DFT results

Calculations on nitrogen on the oxygen site near the interface of a-HfO2 on a-InGa3Zn2O8 (5.5 Å into the amorphous HfO2 from interface 1, at a site bonded to 4 Hf) with TASK (remark: one site in one model; includes a wider rearrangement of the stack; the same calculation in HSE06 missed its lab check) yield an E(+2/-1) − EV, with EV of amorphous InGa3Zn2O8 of 1.80 eV.

Calculations on carbon substituting for oxygen together with added hydrogen near the amorphous Al2O3/amorphous InGa3Zn2O8 interface (1.0 Å into the amorphous InGa3Zn2O8 from interface 1) with HSE06 (remark: one site in one model; a metastable level; the glass itself may hold the carrier; the passivant doesn't stay bonded at the defect; includes a wider rearrangement of the stack; its depth differs with its charge; this method missed its lab check) yield an E(+2/+1) − EV, with EV of amorphous InGa3Zn2O8 of 2.81 eV.